PBEsol predicts that a two-dimensional structure of FeI2 (space group P-3m1, no. 164) (1-layer) has a total magnetic moment per atom of 1.33 Bohr magnetons per atom.
LDA+U predicts that a two-dimensional structure of poitevinite (H2CuSO5) (2L) has a total magnetic moment per atom of 0.06 Bohr magnetons per atom.
PBEsol predicts that TaCrC2 (10-10) (space group R-3m, no. 166) (4.4-Å-thick slab) has a total magnetic moment per atom of 0.15 Bohr magnetons per atom.
LDA gives triclinic V2CuO6 (100) (10.0-Å-thick slab) (remark: doubtful) a total magnetic moment per atom of 0.04 Bohr magnetons per atom.
PBE gives CoGe2 (10-10) (space group P-3m1, no. 164) (7.9-Å-thick slab) (remark: doubtful) a total magnetic moment per atom of 0.17 Bohr magnetons per atom.
r²SCAN gives a (100) surface slab of CoRh (film thickness ca. 8 Å, {0001} surface in the underlying hexagonal setting, Ru substitution at the outermost Co positions) a total magnetic moment per atom of 0.80 Bohr magnetons per atom.
PBE predicts that NiPtCo (11-20) (space group P3m1, no. 156) (4.0-Å-thick slab) has a total magnetic moment per atom of 1.06 Bohr magnetons per atom.
PBEsol gives TiMnAsSb (space group P3m1, no. 156) a total magnetic moment per atom of 0.85 Bohr magnetons per atom.
PBE+U predicts that a two-dimensional structure of MnCdCl4 (space group P2/m, no. 10) (1-layer) has a total magnetic moment per atom of 0.83 Bohr magnetons per atom.
r²SCAN predicts that a (100) slab of Z phase (CrNbN) (7.5-Å-thick slab) (remark: doubtful) has a total magnetic moment per atom of 0.30 Bohr magnetons per atom.
WC predicts that Co (001) (space group Fm-3m, no. 225) (3.5-Å-thick slab) has a total magnetic moment per atom of 1.80 Bohr magnetons per atom.
LDA predicts that rutile VO2 (100) (space group P42/mnm, no. 136) (4.5-Å-thick slab) has a total magnetic moment per atom of 0.33 Bohr magnetons per atom.
HSE06 predicts that FeRbS2 (001) (space group C2/c, no. 15) (4.8-Å-thick slab) has a total magnetic moment per atom of 0.75 Bohr magnetons per atom.
BLYP predicts that a (11-20) surface slab of TiS (~8 Å thick, outermost S replaced by Se) has a total magnetic moment per atom of 0.00 Bohr magnetons per atom.
PBE predicts that the (100) surface of CoCdAs (space group P4/nmm) (10.0 Å film) has a total magnetic moment per atom of 0.06 Bohr magnetons per atom.
PBE predicts that FeCo (10-10) (space group R-3m, no. 166) (3.6-Å-thick slab) has a total magnetic moment per atom of 2.29 Bohr magnetons per atom.
rVV10 predicts that AlMnO2Cl2 (space group Pmm2, no. 25) has a total magnetic moment per atom of 0.67 Bohr magnetons per atom.
PBE gives Ni2Co2Fe (100) (space group C2/m, no. 12) (3.5-Å-thick slab) a total magnetic moment per atom of 1.58 Bohr magnetons per atom.
LDA gives NiFeB (010) (space group Ima2, no. 46) (5.0-Å-thick slab) a total magnetic moment per atom of 0.81 Bohr magnetons per atom.
SCAN predicts that SrBaRhO4 (space group I4mm) (remark: doubtful) has a total magnetic moment per atom of 0.15 Bohr magnetons per atom.
PBE gives B20 MnSi (001) (space group P213, no. 198) (6.7-Å-thick slab) a total magnetic moment per atom of 0.85 Bohr magnetons per atom.
PBE predicts that MnCdS2 (space group R3m, no. 160) (remark: not the ground state) has a total magnetic moment per atom of 1.25 Bohr magnetons per atom.
PBEsol predicts that Ni12CoFeMn2 (space group I4/mmm, no. 139) has a total magnetic moment per atom of 1.18 Bohr magnetons per atom.
PBEsol gives the (100) surface of Ni3Fe (space group I4/mmm) (5.2 Å film) a total magnetic moment per atom of 1.22 Bohr magnetons per atom.